Calculations on perovskite BaTiO₃ with 4 K at Ba sites and 4 Ta at Ti sites among 8 formula units (one SQS, stress-free, space group Cc, pseudocubic axes a ≤ b ≤ c, single domain at 0 K and fixed strain) with PBEsol (remark: the same calculation in r2SCAN+rVV10 missed its lab check; the cell is polar, so this may be a frozen ferroelectric's response) yield a lowest principal static dielectric constant of 68.3, a second-largest eigenvalue of the total (electronic + ionic) dielectric tensor of 74.6 and a highest principal value of the static permittivity tensor of 125. Calculations on a (111)-stacked superlattice of perovskite-structured SrTiO₃ and BaZrO₃ ((1/1) cation-plane superlattice, fully relaxed to zero stress, SG P1, pseudocubic setting a ≤ b ≤ c, single-domain, 0 K, constant strain) with LDA (remark: the same calculation in r2SCAN+rVV10 missed its lab check; a very soft mode makes the permittivity uncertain normal to the layers; its symmetry isn't settled; omits the quantum motion that keeps real SrTiO3 non-polar) yield a lowest principal static dielectric constant of 63.0, a second-largest eigenvalue of the total (electronic + ionic) dielectric tensor of 143 and a highest principal value of the static permittivity tensor of 175. With PBEsol, we obtain for perovskite BaZrO3 with 1 Na for Ba and 1 F for O in 8 formula units (lowest arrangement found, stress-free, space group Amm2, pseudocubic axes a ≤ b ≤ c, single domain at 0 K and fixed strain) (remark: the same calculation in r2SCAN+rVV10 missed its lab check; a very soft mode makes the permittivity uncertain along one axis; the cell is polar, so this may be a frozen ferroelectric's response; its symmetry isn't settled) a lowest principal static dielectric constant of 55.0, a second-largest eigenvalue of the total (electronic + ionic) dielectric tensor of 58.6 and a highest principal value of the static permittivity tensor of 201. With r²SCAN+rVV10 with PBEsol's Born charges and ε∞, we obtain for perovskite SrZrO3 with 1 La for Sr and 1 N for O in 8 formula units (lowest arrangement found, stress-free, space group Pm, pseudocubic axes a ≤ b ≤ c, single domain at 0 K and fixed strain) (remark: this method missed its lab check; the cell is polar, so this may be a frozen ferroelectric's response) a lowest principal static dielectric constant of 33.7, a second-largest eigenvalue of the total (electronic + ionic) dielectric tensor of 36.6 and a highest principal value of the static permittivity tensor of 38.5. Calculations on perovskite BaTiO3 with 1 La for Ba and 1 Na for Ba in 8 formula units (lowest arrangement found, stress-free, space group Cm, pseudocubic axes a ≤ b ≤ c, single domain at 0 K and fixed strain) with LDA (remark: the same calculation in r2SCAN+rVV10 missed its lab check; functionals disagree over twofold along one direction; the cell is polar, so this may be a frozen ferroelectric's response) yield a lowest principal static dielectric constant of 83.0, a second-largest eigenvalue of the total (electronic + ionic) dielectric tensor of 161 and a highest principal value of the static permittivity tensor of 322. With r²SCAN+rVV10 with PBEsol's Born charges and ε∞, we obtain for Er-substituted SrZrO₃ perovskite (2 Er replacing Zr, 1 O vacancy, 8-f.u. cell) (minimum-energy configuration among those sampled, fully optimized, Pm symmetry, a ≤ b ≤ c in pseudocubic notation, monodomain, clamped-cell response at 0 K) (remark: this method missed its lab check; the cell is polar, so this may be a frozen ferroelectric's response) a lowest principal static dielectric constant of 26.2, a second-largest eigenvalue of the total (electronic + ionic) dielectric tensor of 29.1 and a highest principal value of the static permittivity tensor of 35.5. Calculations on perovskite SrZrO3 with 1 Mg for Zr and 2 Nb for Zr in 8 formula units (lowest arrangement found, stress-free, space group P-1, pseudocubic axes a ≤ b ≤ c, single domain at 0 K and fixed strain) with r²SCAN+rVV10 with PBEsol's Born charges and ε∞ (remark: this method missed its lab check) yield a lowest principal static dielectric constant of 36.9, a second-largest eigenvalue of the total (electronic + ionic) dielectric tensor of 39.7 and a highest principal value of the static permittivity tensor of 54.7. Calculations on perovskite-phase BaTiO₃ with Na occupying 4 of the Ba sites and Nb occupying 4 of the Ti sites in 8 formula units (one SQS, stress-free, space group Cc, pseudocubic axes a ≤ b ≤ c, single domain at 0 K and fixed strain) with PBEsol (remark: the same calculation in r2SCAN+rVV10 missed its lab check; the cell is polar, so this may be a frozen ferroelectric's response) yield a lowest principal static dielectric constant of 61.7, a second-largest eigenvalue of the total (electronic + ionic) dielectric tensor of 89.8 and a highest principal value of the static permittivity tensor of 113. With PBEsol, we obtain for an anatase TiO₂/HfO₂ (100) superlattice (3 and 1 cation planes in turn, stress-free, space group P21/m, the ideal anatase cell's axes, single domain at 0 K and fixed strain) (remark: the same calculation in r2SCAN+rVV10 missed its lab check) a lowest principal static dielectric constant of 25.4, a second-largest eigenvalue of the total (electronic + ionic) dielectric tensor of 73.7 and a highest principal value of the static permittivity tensor of 94.2. With PBEsol, we obtain for a (110)-stacked superlattice of perovskite-structured BaTiO₃ and BaZrO₃ (3 and 1 cation planes in turn, stress-free, space group Pmm2, pseudocubic axes a ≤ b, single domain at 0 K and fixed strain) (remark: the same calculation in r2SCAN+rVV10 missed its lab check; the cell is polar, so this may be a frozen ferroelectric's response) a lowest principal static dielectric constant of 25.5, a second-largest eigenvalue of the total (electronic + ionic) dielectric tensor of 161 and a highest principal value of the static permittivity tensor of 229. Calculations on a (001)-stacked superlattice of perovskite-structured SrTiO₃ and SrHfO₃ (1+3 cation planes per period, relaxed, P1c1, pseudocubic a ≤ b, single-domain at 0 K, no strain relaxation under field) with PBEsol (remark: not checked against measurements; the cell is polar, so this may be a frozen ferroelectric's response; omits the quantum motion that keeps real SrTiO3 non-polar) yield a lowest principal static dielectric constant of 30.7, a second-largest eigenvalue of the total (electronic + ionic) dielectric tensor of 30.9 and a highest principal value of the static permittivity tensor of 43.1. With PBEsol, we obtain for anatase TiO₂ co-doped with 1 In and 1 V on Ti sites per 16 formula units (energetically most favorable arrangement found, stress-free cell (P1), referred to ideal anatase axes with a ≤ b, mechanically clamped single-domain response at 0 K) (remark: the same calculation in r2SCAN+rVV10 missed its lab check; a very soft mode makes the permittivity uncertain along one axis; the cell is polar, so this may be a frozen ferroelectric's response) a lowest principal static dielectric constant of 28.6, a second-largest eigenvalue of the total (electronic + ionic) dielectric tensor of 52.1 and a highest principal value of the static permittivity tensor of 171. Calculations on an anatase TiO₂/ZrO₂ (001) superlattice (2/1 superlattice, fully relaxed, space group C2/c, ideal anatase axes with a ≤ b, single domain, 0 K, clamped strain) with PBEsol (remark: the same calculation in r2SCAN+rVV10 missed its lab check) yield a lowest principal static dielectric constant of 20.5, a second-largest eigenvalue of the total (electronic + ionic) dielectric tensor of 47.4 and a highest principal value of the static permittivity tensor of 53.5. With PBEsol, we obtain for rutile TiO2 with 2 Sc for Ti and 1 O vacancy in 24 formula units (lowest arrangement found, stress-free, space group P1, the ideal rutile cell's axes a ≤ b, single domain at 0 K and fixed strain) (remark: the same calculation in r2SCAN+rVV10 missed its lab check; a very soft mode makes the permittivity uncertain along one axis; the cell is polar, so this may be a frozen ferroelectric's response; undoped rutile TiO2 comes out much too soft) a lowest principal static dielectric constant of 139, a second-largest eigenvalue of the total (electronic + ionic) dielectric tensor of 239 and a highest principal value of the static permittivity tensor of 850. Calculations on SrZrO₃ (perovskite) with 2 K_Sr and 1 O-site vacancy per 8 f.u. (minimum-energy configuration among those sampled, fully optimized, Pm symmetry, a ≤ b ≤ c in pseudocubic notation, monodomain, clamped-cell response at 0 K) with LDA (remark: the same calculation in r2SCAN+rVV10 missed its lab check; the cell is polar, so this may be a frozen ferroelectric's response) yield a lowest principal static dielectric constant of 28.3, a second-largest eigenvalue of the total (electronic + ionic) dielectric tensor of 30.8 and a highest principal value of the static permittivity tensor of 34.2. With LDA, we obtain for perovskite-phase BaTiO₃ with Na occupying 1 of the Ba sites and Ta occupying 1 of the Ti sites in 8 formula units (one special quasirandom structure, relaxed to σ = 0, space group Cm, pseudocubic a ≤ b ≤ c, single-domain, T = 0 K, constant strain) (remark: the same calculation in r2SCAN+rVV10 missed its lab check; the cell is polar, so this may be a frozen ferroelectric's response) a lowest principal static dielectric constant of 51.5, a second-largest eigenvalue of the total (electronic + ionic) dielectric tensor of 81.4 and a highest principal value of the static permittivity tensor of 94.9. With PBEsol, we obtain for perovskite SrZrO3 with 2 Sc for Zr and 1 O vacancy in 8 formula units (lowest arrangement found, stress-free, space group Pm, pseudocubic axes a ≤ b ≤ c, single domain at 0 K and fixed strain) (remark: the same calculation in r2SCAN+rVV10 missed its lab check; the cell is polar, so this may be a frozen ferroelectric's response) a lowest principal static dielectric constant of 27.2, a second-largest eigenvalue of the total (electronic + ionic) dielectric tensor of 32.4 and a highest principal value of the static permittivity tensor of 35.1.